{"compound": "single Ag adatom at a close-packed step of Nb(110)", "method": "PBEsol", "shortest distance to an Nb atom at the bottom of the step [angstrom]": 2.70, "Bader charge at the foot of the step [e]": -0.54, "magnitude of the Hirshfeld spin moment at the step's foot [Bohr magnetons]": 0.00}
{"compound": "amorphous In-Ga-Zn oxide (In:Ga:Zn = 1:2:1)", "system": "O atom (bonded to 2 In, 1 Ga and 1 Zn; 3.98 Å from the defect) at interstitial H (charge +1; as a hydroxyl; nearest metals Zn at 2.3 Å, In at 2.4 Å, Ga at 2.6 Å, In at 2.6 Å and Ga at 2.8 Å)", "method": "LAK on r2SCAN geometries", "remark": "such values missed their lab check; a learned potential made the glass; the sign means little, as η is near 1", "¹⁷O NMR quadrupolar coupling parameter C_Q [MHz]": -2.65}
{"compound": "amorphous In-Ga-Zn-O (In:Ga:Zn = 4:1:1)", "system": "O atom (bonded to 4 In; 3.53 Å from the defect) at interstitial H (charge +1; as a hydroxyl; nearest metals In at 2.4 Å, In at 2.6 Å, In at 2.7 Å, Ga at 2.8 Å and Ga at 2.8 Å)", "method": "r²SCAN", "remark": "such values missed their lab check; a learned potential made the glass; includes a lasting rearrangement of the glass", "¹⁷O NMR quadrupolar coupling parameter C_Q [MHz]": -2.31, "asymmetry parameter η of the electric field gradient tensor": 0.47}
{"compound": "β-Ga₂O₃:Mn (C2/m) with [Mn] = 3.2×10²¹ cm⁻³ (8.33% of the Ga sites)", "system": "neutral dopants periodically arranged on Cs sites with 6-fold oxygen coordination, undoped lattice constants from r2SCAN, SOC omitted", "method": "r²SCAN", "remark": "not checked against measurements; another form is close in energy, and other methods may prefer it", "calculated centre of the lowest majority-spin Mn d defect level in the gap relative to the valence-band edge [eV]": 1.78, "calculated bottom of the lowest majority-spin Mn d level in the gap (above the valence band edge) [eV]": 1.60, "calculated top of the lowest majority-spin Mn d-derived in-gap level above the valence band maximum [eV]": 1.96, "filling of the lowest in-gap Mn d level (majority spin) [%]": 100, "share on Mn of the lowest majority-spin Mn d level in the gap [%]": 60}
{"compound": "monoclinic ZrO2", "space_group": "P21/c", "system": "Ag on Zr's site, charge -2, spin 1/2, about C1 symmetry, nucleus: Zr with 7 O at 1.97 to 2.28 Å, 3.84 Å from the atom with the most spin", "method": "PBEsol on HSE06 geometries", "spin-up minus spin-down electron count in the atom's Voronoi cell [electrons]": 0.011}
{"compound": "amorphous In-Zn oxide (In:Zn = 5:1)", "system": "O atom (bonded to 3 In and 1 Zn at 1.93 to 2.30 Å), defect-free, quenched sample 4", "method": "HSE06 on r2SCAN geometries", "remark": "such values missed their lab check; a learned potential made the glass", "¹⁷O NMR quadrupolar coupling parameter C_Q [MHz]": 4.05}
{"compound": "Al₃Ni₂", "space_group": "P3̄m1, No. 164", "system": "self-supporting film (orientation (101̄0), thickness 1.11 nm), 10-atomic-layer slab, Al termination on both surfaces, 300 K, current ∥ [12̄10]", "method": "r²SCAN", "remark": "not checked against measurements", "width-normalised Sharvin conductance GSh/W [G₀/nm]": 6.45, "specific ballistic conductance Gb/A [×10¹⁵ S/m²]": 0.450, "ratio of ballistic conductance per cross-sectional area to that of the bulk": 0.792, "relative conductivity σ/σ_bulk (constant-τ approximation, same τ for both)": 0.708}
{"compound": "In in place of one Mo atom 1.7 Å below the Si-terminated hexagonal MoSi2(10-11) surface", "system": "In relaxes off the site", "method": "r2SCAN+rVV10 on rescaled rev-vdW-DF2 geometries", "remark": "the same calculation in rev-vdW-DF2 missed its lab check on pure metals", "substitutional incorporation energy (In source: gaseous InH₃ minus 3/2 H₂, Mo sink: crystalline Mo) [eV]": -0.22, "impurity segregation energy, E(this site) − E(same site type 4.6 Å deep) [eV]": -3.00}
{"compound": "bare monoclinic HfO2(-111)", "system": "ligand transfer O* + Hacnac → O-H* + acnac* (acnac = 4-iminopent-2-en-2-olate), which hands acnac to a top Hf atom (originally bonded to 6 O), 1.31 nm² cell", "method": "r2SCAN+rVV10", "remark": "not checked against measurements; the barrier may be largely the molecule's release from another site", "Ea from the adsorbed state [eV]": 0.40, "ETS − E_separated reactants [eV]": -1.82, "reverse activation energy [eV]": 0.47}
{"compound": "interstitial O atom in the vicinity of the a-HfO₂/a-Al₂O₃ interface", "system": "amorphous Al₂O₃ layer, 1.5 Å away from interface 1, bonded to 2 oxygen when the charge is +2, and to 2 aluminum and 1 hafnium when it is -2", "method": "HSE06", "remark": "one site in one model", "net spin magnetic moment in charge state +2 [Bohr magnetons]": 0.00, "O–O bond length, the shortest bond of the O atom, in charge state +2 [angstrom]": 1.379, "IAO partial charge on O (charge state +2) [e]": 0.02}
{"compound": "solid Sn(C12H20P)2 (C12H20P has SMILES CC(C)(C)c1ccc(C(C)(C)C)[p-]1)", "system": "molecular solid with P21/c symmetry, 8-formula-unit primitive cell, idealized ordered version of a disordered crystal", "method": "rev-vdW-DF2", "mass density [g/cm³]": 1.333, "lattice constant along the unique axis [angstrom]": 19.968}
{"compound": "Mg-doped layered hexagonal ZnS (8.33% of cation sites, layers held flat)", "system": "unstressed, disorder represented by a single Zn₄₄Mg₄S₄₈ quasirandom cell", "method": "LDA", "remark": "not checked against measurements", "total energy relative to the wurtzite structure [meV per formula unit]": 331.4}
{"compound": "all-amorphous HfO₂-on-In₃GaZn₂O₈ stack", "system": "Hf atom (bonded to 7 O at 2.03 to 2.30 Å; bonded to the added O; 3.2 Å into the amorphous HfO2 from the interface) at interstitial O (charge -2; 2.7 Å into the amorphous HfO2 from the interface) in a stack", "method": "PBEsol ΔSCF on HSE06 geometries", "remark": "atoms' shifts narrowly missed their lab check; one small model of the interface; includes a wider rearrangement of the stack; atoms move off their sites; the frozen core made Hf's shifts 21% too large in test molecules", "Hf 4f BE shift (reference: mean peak position inside the amorphous HfO₂, defect absent) [eV]": -0.19, "initial-state Hf 4f CLS vs. the mean line of the defect-free a-HfO₂ interior [eV]": -0.18, "Hf 4f CLS, screening part (ref. mean line inside defect-free a-HfO₂) [eV]": -0.01}
{"compound": "NH₂- and H-passivated Si(100)-2×1 (one of each per dimer, NH₂ lining one side of the row and H the other)", "system": "Cl atom (in ClH2Si; bonded to Si; accepting an H bond from N) of the adsorbed product of the step N-H* + SiH2Cl2 → N-SiH2Cl* + HCl, θ = 0.85 nm⁻²", "method": "r2SCAN+rVV10", "remark": "the product may have lower forms", "internuclear distance of the chlorine-silicon bond [angstrom]": 2.08, "H···A contact length of the accepted hydrogen bond (D = N) [angstrom]": 2.52, "height relative to the topmost heavy atom of the surface before adsorption [angstrom]": 2.3}
{"compound": "pre-reaction complex of the gas-phase protolysis RhF₅I + HI → RhF₄I₂ + HF", "system": "doublet spin state", "method": "ωB97X-D3(BJ)", "remark": "spin-contaminated", "scissile Rh–F bond distance [angstrom]": 1.99, "Mayer bond order of the Rh–F bond broken in the reaction": 0.40, "scissile H–I bond distance [angstrom]": 1.62, "Mayer bond order of the H–I bond broken in the reaction": 0.96, "d(Rh–I) for the bond formed by the reaction [angstrom]": 3.46, "MBO of the Rh–I bond that forms in the reaction": 0.00}
{"compound": "GaN(101̄0) with one NH₂ on each top Ga and one H on each top N", "system": "recoil ejection of Ga(NH2) from the surface, Ga(NH₂) launched as a whole with 12.65 eV along the outward normal, its Ga having 3 bonds to surface N and lying 2.47 Å below the outermost atom, 0.99 nm² surface cell, T = 0 K, single trajectory", "method": "r2SCAN molecular dynamics", "remark": "may be off, as the trajectory didn't conserve energy well", "normal translational energy of Ga(NH₂) at t = 144.14 fs [eV]": 0.37, "normal translational energy of Ga(NH₂) at t = 202.39 fs [eV]": 0.29, "normal translational energy of Ga(NH₂) at t = 263.3 fs [eV]": 0.32}
{"compound": "O_i near the SiO₂/Si₃N₄ interface", "system": "depth 5.8 Å in amorphous SiO₂ measured from interface 1, bonds to 1 O and 1 Si in the 0 charge state and to 2 Si in the -2 state", "method": "HISS", "remark": "one site in one model; a metastable level in HSE06; its depth differs with its charge; the same calculation in HSE06 missed its lab check", "0/-1 CTL referenced to the VBM of amorphous Si₃N₄ [eV]": 1.61}
{"compound": "wurtzite-structure ZnO(0001), hydroxylated, with a bridging OH density of 5.6 nm⁻²", "system": "reaction O-H* + SiCl4 → O-SiCl3* + HCl (first ligand exchange), computational cell spanning 1.08 nm^2", "method": "r2SCAN+rVV10", "remark": "other bonds change too; the polar slab has an unscreened field", "ZPE contribution to ΔE_rxn (separated products relative to separated reactants) [eV]": -0.10}
{"compound": "substitutional Mo at the W site in a freestanding 2H-WS₂ monolayer under a tensile biaxial strain of 2%", "method": "HSE06", "remark": "a lower bound, as the guest's own compounds aren't counted; not checked against measurements", "formation energy of the neutral defect, W-rich, relative to body-centred cubic Mo [eV]": -0.20, "formation energy of the neutral defect, S-rich, relative to body-centred cubic Mo [eV]": -2.90}
{"compound": "YF3(010) with one added YF3 unit", "system": "reaction Y(acac)* + F* + Hacac(g) → Y(acac)2* + HF(g) at the added Y atom (originally bonded to 6 F), 1.66 nm² cell", "method": "r2SCAN+rVV10", "remark": "not checked against measurements", "ligand uptake energy (negative = exothermic) [eV]": 0.01}
{"compound": "ZrN(100) at zero adsorbate coverage", "system": "etch step *Zr + *NH2 + HF(g) → *Zr-F + NH3(g) (HF turning NH2 into NH3; once the site has reacted with 2 HF), in-plane supercell area: 1.36 nm2", "method": "r2SCAN+rVV10", "Zr-F separation at the saddle point (bond formed in the reaction) [angstrom]": 2.48, "N-H separation at the saddle point (bond formed in the reaction) [angstrom]": 1.92, "fluorine-hydrogen distance in the transition-state geometry, for the bond that breaks [angstrom]": 0.96, "N–Zr distance at the saddle point, shorter of two bonds broken by the reaction [angstrom]": 2.29, "N-Zr distance at the transition state, a bond that the reaction breaks, longer of two [angstrom]": 2.39, "lower bound on the imaginary frequency of the first-order saddle point [cm^-1]": 401}
{"compound": "bulk Ni crystal", "space_group": "Fm-3m", "system": "etch reaction Ni(s) + PF3(g) → Ni(PF3)(g)", "method": "rev-vdW-DF2//r2SCAN+rVV10", "remark": "only r2SCAN+rVV10 has a lab check's verdict", "overall reaction energy per removed atom [eV]": 2.79}
{"compound": "diamond(100)-(2×1), with one H on each dimer atom", "system": "etch step (*C)CH3 + H(g) → *C• + CH4(g) (H• breaking the last C-C back bond; once the site has reacted with 2 H2), 1.01 nm² cell", "method": "transition-state theory on rev-vdW-DF2//r2SCAN+rVV10", "remark": "r2SCAN+rVV10 missed its lab check on barriers; semilocal DFT tends to lower or remove radicals' barriers", "log10 r (r in s⁻¹ per free site) from the gas phase at 1 Torr, 25 °C": 1.3, "log10 r (r in s⁻¹ per free site) from the gas phase at 1 Torr, 250 °C": 3.1, "log10 r (r in s⁻¹ per free site) from the gas phase at 1 Torr, 600 °C": 4.2, "log10 k_ads→TS (s⁻¹) at 25 °C, adsorbed state as reactant": 6.4}
{"compound": "reaction Co(tmeda)Cl* + AlH3Cl* → CoH(tmeda)Cl* + AlH2Cl* on Al/Co-terminated CoAl(110)", "system": "tmeda: tetramethylethylenediamine", "method": "harmonic transition-state theory on optB88-vdW//rev-vdW-DF2", "remark": "the same calculation in rev-vdW-DF2 missed its lab check on barriers; a lower minimum lies just before the saddle; only an estimate, as no saddle converged", "log10 of the forward rate constant in s⁻¹ at 200 °C, per site at unit coverages": 12.9, "log10 of the forward rate constant in s⁻¹ at 300 °C, per site at unit coverages": 12.9, "log10 of the forward rate constant in s⁻¹ at 400 °C, per site at unit coverages": 12.9}
{"compound": "amorphous Ga-Zn oxide (Ga:Zn = 1:1)", "system": "O atom (bonded to 1 Ga and 3 Zn; to 1 Ga and 2 Zn without the defect; 3.03 Å from the defect) at an O vacancy with one H 3.9 Å away (charge -1; as H on metal; the missing O was bonded to 3 Ga; the metals nearest to the vacant site are Ga at 1.3 Å, Ga at 1.5 Å, Zn at 1.8 Å, Zn at 3.2 Å and Zn at 3.3 Å)", "method": "LAK on r2SCAN geometries", "remark": "such values missed their lab check; a learned potential made the glass; metals trap two of the electrons", "¹⁷O NMR quadrupolar coupling parameter C_Q [MHz]": 3.84}
{"compound": "hydrogen-occupied oxygen vacancy (one H) in a-In-Sn-Zn-O, metal atomic ratio In:Sn:Zn = 4:1:1", "method": "HSE06 (relaxed in HSE06)", "remark": "a learned potential made the glass; not checked against measurements; the RPA puts such levels lower in energy; some of its traps are shallow in r2SCAN, and may ionise in a larger cell; leaves out sites that trap nothing; at some sites another trap is over 1 eV lower", "σ[ε(+1/-1)], site-to-site [eV]": 0.35}
{"compound": "WC", "space_group": "P-6m2", "system": "Ga migration by the interstitial mechanism", "method": "r²SCAN", "net atomic charge of Ga from Bader analysis, lowest-energy state [e]": 0.32, "magnetic moment of Ga in the lowest-energy state [Bohr magnetons]": 0, "relaxation volume in the lowest-energy state [Å3]": 15.7, "closest Ga-C contact in the lowest-energy structure [angstrom]": 1.86, "closest Ga-W contact in the lowest-energy structure [angstrom]": 2.35}
{"compound": "WSi₂", "space_group": "I4/mmm, No. 139", "system": "tungsten-site bismuth (Bi(W)), element-rich limits at μi = μi(pure element) or where a vacancy formation energy reaches zero, other compounds neglected", "method": "RPBE on r2SCAN geometries", "remark": "not checked against measurements; may not be converged with the cell's size", "defect formation energy of dissolved Bi, W-rich chemical potentials, bulk Bi reference [eV]": 7.50, "defect formation energy of dissolved Bi, Si-rich chemical potentials, bulk Bi reference [eV]": 6.59}
{"compound": "reaction Ni(CH2CHCH2)(Cp)* → Ni(CH2CHCH2)* + (Cp)* on Ni/Si-terminated NiSi(111) precovered with 7.8 Ni per nm²", "system": "periodic surface cell of 1.16 square nanometres", "method": "RPBE//rev-vdW-DF2", "remark": "the clean surface was searched harder than the layer; only an estimate, as no saddle converged; it binds differently on the clean surface; the clean surface's value is doubtful", "transition-state energy relative to that on the clean surface, both referenced to the gas phase [eV]": -1.34}
{"compound": "clean (111) surface of copper", "system": "one impact of a neutral 25 eV O atom, incidence along the surface normal, lateral distance 0.71 Å to one Cu at the top and 1.90 Å to another Cu at the top, slab temperature 0 K", "method": "r2SCAN molecular dynamics", "remark": "the total energy wasn't well conserved; one trajectory, not a mean", "kinetic energy of the remaining atoms at the end of the simulation (526 fs) [eV]": 3.29, "rise in the system's potential energy when the run ends at 526 fs [eV]": 3.49, "energy dissipated by the damping representing the surrounding solid by the end of the 526 fs run [eV]": 8.04}
{"compound": "Si_C near the nitrided SiO₂/4H-SiC(112̄0) interface", "system": "distance to interface 2: 3.8 Å, within 4H-SiC, site coordination: 4 Si", "method": "HSE06", "remark": "one site in one model", "net spin magnetic moment in charge state +2 [Bohr magnetons]": 0.00, "shortest bond length of the Si atom, to N, charge state +2 [angstrom]": 2.117, "IAO partial charge on Si (charge state +2) [e]": 0.04}
{"compound": "SnSe₂ monolayer supported on a polar α-In₂Se₃-like Ga₂Se₃ monolayer", "system": "1×1 overlayer on a 1×1 polar layer strained to match it, going from the state polarized away from SnSe₂ to the state polarized toward it", "method": "optB86b-vdW", "remark": "not checked against measurements; rough, as the gap is nearly or fully closed", "change in electrostatic potential discontinuity (vacuum above the slab minus vacuum below it) [V]": 1.902}